Simulation summary

Formula & Space group & System & Method & Result \\
\hline
MgGeP$_{2}$ & I-42d & - & G₀W₀@r2SCAN (with r2SCAN's spin-orbit coupling added) & theoretical minimum direct gap minus fundamental gap from G0W0 with spin-orbit coupling 0.00 eV \\
ThW$_{2}$Si$_{2}$C & P4/mmm & - & r2SCAN+rVV10 & average volume per atom 15.9 A^3/atom \\
NiCo$_{3}$O$_{8}$ & R-3m & - & r2SCAN+U+rVV10 & energy barrier for interlayer sliding 1.54 meV/Å^2; interlayer sliding barrier (at the harder gap if there are two) 1.54 meV/Å^2 \\
Sr2IrAl & Amm2 & - & DFT (r2SCAN) & net magnetization 0.00 μ_B/atom \\
Ca2CdSb2 & Pnma & - & hybrid DFT (HSE06) & theoretical lowest direct bandgap 0.93 eV \\
Mg$_{2}$Cd$_{3}$Se$_{5}$ & I-4m2 & - & r2SCAN+rVV10 & density 4.73 g cm⁻³; ΔE vs. competing phases 12 meV atom⁻¹; cohesion energy 3.13 eV atom⁻¹ \\
Mg$_{2}$Ir$_{5}$AlB$_{2}$ & P4/mbm & - & DFT (r2SCAN) & compression modulus 235 GPa \\
La3AlTe6 & Cmc21 & - & hybrid DFT (HSE06) & formation energy -1.53 eV atom⁻¹ \\
Cu$_{13}$Si$_{2}$ & P-1 & - & DFT (r2SCAN) & average volume per atom 11.6 A^3/atom \\
HgCd$_{2}$S$_{3}$ & Cc & neutral mercury monovacancy (V$_\text{Hg}$), Hg-rich conditions & DFT (r2SCAN) & defect formation enthalpy ΔH$_{f}$ 2.74 eV \\
ScGaO$_{3}$ & P6$_{3}$cm & ruthenium substitutional on scandium (Ru$_\text{Sc}$) & r2SCAN, against HSE06's band edges & donor energy level below the bottom of the conduction band 1.92 eV; acceptor level above the VBM 3.98 eV; depth of the deepest CTL from the closest band edge 1.92 eV \\
Tm5Rh2In4 & Pbam & - & DFT (r2SCAN) & average volume per atom 22.9 A^3/atom \\
Li2MgSnS4 & Pmn21 & (010) surface & r2SCAN+rVV10 & ionisation energy 6.39 eV \\
AgAlTe$_{2}$ & I-42d & - & DFT (r2SCAN) & density 5.27 g cm⁻³; ΔE vs. competing phases -46 meV atom⁻¹; cohesion energy 3.19 eV atom⁻¹ \\
Ag$_{2}$MgIn$_{2}$S$_{5}$ & C222$_{1}$ & - & DFT (r2SCAN) & average volume per atom 24.1 A^3/atom \\
(1 1 1) TaW surface & Cmmm & - & DFT (r2SCAN) & E$_{vac}$ − E$_{F}$ 4.81 eV \\